Calculated properties

HSE06-D3(BJ) predicts that the band of the symmetric Si-C stretch of CH3 bonded to Si (one mode per cell) at the reacting site after the step O-H* + SiMe3(NMe2) → O-SiMe3* + HNMe2 on (101)-oriented alpha-cristobalite SiO2 with 4.9 Q3 Si-OH surface sites per nm² (1.6 nm² cell) (remark: not checked against measurements; the product may have lower forms; less sure, as it couples to atoms that were held) has an integrated IR absorption intensity per cell, polarised along the surface normal of 5.6 km/mol.

r2SCAN+rVV10 predicts that the band of the symmetric N-H stretch of NH2 bonded to Si (2 modes per cell) at the reacting site after the step N-H* + HfCl4 → N-HfCl3* + HCl on Si(100)-(2×1), with one NH2 and one H on each dimer, and every NH2 on the same side of the row (1.2 nm² cell) (remark: not checked against measurements; the product may have lower forms) has an integrated IR absorption intensity per cell, polarised along the surface normal of 6.0 km/mol.

rev-vdW-DF2 predicts that the band of the torsion of CH3 bonded to three Ru (one mode per cell) at the reacting site after the step NMe2* → NMe* + CH3* (earlier: NMe2 is adsorbed alone) on bare (0001)-oriented Ru (1.0 nm² cell) (remark: not checked against measurements; the product may have lower forms) has an integrated IR absorption intensity per cell, polarised along the surface normal of 0.0 km/mol.